According to GGA-PBEsol, the point defect Vac_Pd^× (next to 8 Pd and 4 Y) in Pd6YCa (P4/mmm) (supercell of 32 atoms) has a DOS within ~0.4 eV of EF of 0.712 states/eV per atom.
At the r²SCAN level, the point defect Vac_Ga^× in GaPtRh6 (C2/m) (supercell of 32 atoms) shows a DOS within ~0.4 eV of EF of 1.193 states/eV per atom.
According to LAK, the point defect Vac_Sr^× in Rh2Mg2Sr (P4/mbm) (supercell of 30 atoms) has a DOS within ~0.4 eV of EF of 0.658 states/eV per atom.
According to GGA-PBEsol, the point defect Vac_Ta^× (site 2 of 3) in Ta5HfC6 (P-3m1) (supercell of 48 atoms) has a DOS within ~0.4 eV of EF of 0.282 states/eV per atom.